DFT results

We ran r²SCAN+rVV10 on the band of the Si-O stretch of OH bonded to Si (2 modes per cell) at the reacting site after the step O-HfI3* + NH3 → O-HfI2(NH2)* + HI (earlier: HfI4 binds at O-H and loses I as HI) on low-cristobalite SiO2(101) (single-silanol coverage: 4.9 nm⁻²) (in-plane cell area of 1.6 nm²) (remark: not checked against measurements; the product may have lower forms) and found that its infrared intensity (per cell, field normal to the surface) is 49 km/mol.